GaZnMg4 (space group P4/mmm); r2SCAN; ΔH_f: -0.06 eV per atom
TiNbGe (space group P4/nmm), (100) surface, 10.8 Å film; vdW-DF3-opt2; workfunction: 4.18 eV
Na4SiCN4 (space group C2/m); PBEsol; transverse wave speed c_T in a polycrystalline solid: 2.938 km/s; Debye temperature from elastic constants: 403.1 K
Hf2ScN3 (space group P-3m1); OFR2 (remark: doubtful: it includes the strain energy of another functional's geometry); ΔH_f: -2.10 eV per atom
GaAgPtMg (space group F-43m), In on the Mg site, site fraction 1/8; HSE06 (remark: doubtful); energy of substitution: 0.88 eV
Ge6Sn3SiC6 (space group Pm); PBEsol; mixing energy relative to Ge3Si2C3 and Ge3Sn2C3 in the Fmm2 structure: 7.957 meV per atom
Nb2IrPdSi2 (space group Pmc21); MACE-MPA-0 (machine-learned potential); mean atomic volume: 14.9 Å3/atom
Ga4In2As5Sb (space group Pm), neutral As on the Ga site (site 2 of 4), 24-atom simulation cell, with respect to the elemental phases; GAM; formation energy: 1.56 eV
ordered Rb0.5K0.5Cl(110) (space group Fm-3m), film thickness 8.1 Å; PBEsol; surface energy γ: 0.20 J/m2
MnYSiN, film with its surfaces parallel to the (100) planes, around 7 Å in thickness, indices relative to the ordered structure's axes, outermost Mn exchanged for Ni; PBEsol+DMFT; maximum long-time d-shell magnetic moment in the paramagnetic phase: 1.498 μB; largest instantaneous d-shell moment m_inst: 2.360 μB
AgFeY3(010) (space group P2_1/m), film thickness 5.7 Å; r2SCAN; D(E) averaged from about 0.2 eV below to about 0.2 eV above E_F: 0.883 states/eV per atom
Eu2CN2Cl2(100) (space group C2/m), film thickness 9.4 Å; PBEsol; magnetic moment: 2.00 μ_B/atom
ordered Ta0.75Nb0.25W (space group Pmmm); PBEsol; D(E) averaged from about 0.4 eV below to about 0.4 eV above E_F: 0.727 states/eV per atom
MoMnCo2 (space group P4/mmm), neutral Mn vacancy, 32-atom cell; PBEsol+DMFT; maximum long-time d-shell magnetic moment in the paramagnetic phase: 1.351 μB; largest instantaneous d-shell moment m_inst: 2.416 μB
RhIr2La4 (space group C2/m); PET-OMat-S (machine-learned potential) (remark: without LO-TO splitting); highest-frequency Γ mode without LO–TO splitting: 142 cm⁻¹
Ir3Ru (space group I4/mmm), Co on the Ir site (site 2 of 2), site fraction 1/24; HSE06; D(E) averaged from about 0.4 eV below to about 0.4 eV above E_F: 0.631 states/eV per atom; DOS spin polarization near E_F: -1.89 %; net μ_spin per cell: 2.743 μB; largest local magnetic moment (spin contribution): 2.364 μB
SrRh2 (space group P63/mmc), (10-10) surface, 9.3 Å film; HSE06 (remark: doubtful: it includes the strain energy of another functional's geometry); surface energy γ: 1.04 J/m2
CsCdBiBr6 (space group P312), (11-20) surface, 14.5 Å film; r2SCAN; E_vac − E_CBM: 3.64 eV
Y4AsPSe2 (space group P2/m), neutral P-site vacancy, 32-site supercell; r2SCAN+SOC; D(E) averaged from about 0.4 eV below to about 0.4 eV above E_F: 0.374 states/eV per atom
BiYO4(001) (space group P2/c), film thickness 10.9 Å; HSE06; IP: 8.39 eV
GaNi3Mn(110) (space group C2/c), film thickness 7.8 Å; LDA; D(E) averaged from about 0.2 eV below to about 0.2 eV above E_F: 0.848 states/eV per atom; DOS spin polarization near E_F: -14.42 %; largest local magnetic moment (spin contribution): 3.837 μB
BaSiSe3(001) (space group C2/m), film thickness 16.0 Å; rev-vdW-DF2 (remark: doubtful: it includes the strain energy of another functional's geometry); surface energy γ: 0.25 J/m2
CrPO5 (space group Cc), neutral O-site vacancy (site 2 of 5), 28-site supercell; r2SCAN; maximum host-atom displacement: 1.846 Å
TiNbPd2Si2 (space group Pmn21), As substituting for Si (next to 2 Nb, 4 Pd and 3 Ti), 25% As; PBEsol (remark: doubtful: the average over energy may be far from the value at the Fermi level itself, and can even change the other way); D(E) averaged from about 0.4 eV below to about 0.4 eV above E_F: 0.607 states/eV per atom